- oxygen vacancy near the interface of nitridation-treated SiO2 on the polar surfaces of 4H-SiC, 3.9 Å inside amorphous SiO2 from interface 1 between nitrided SiO2 and the (0001) Si face of 4H-SiC, 2-fold Si-coordinated site: DFT-HSE06 (remark: one site in one model; not converged with the cell's size; this method missed its lab check) trap energy ET − EV for the +2/0 transition, with EV of 4H-SiC 0.47 eV, depth of the +2/0 charge transition level below the conduction band edge of 4H-SiC 2.67 eV, (+2/0) charge transition level above the a-SiO2 VBM 2.99 eV, trap level (+2/0) below EC of a-SiO2 4.48 eV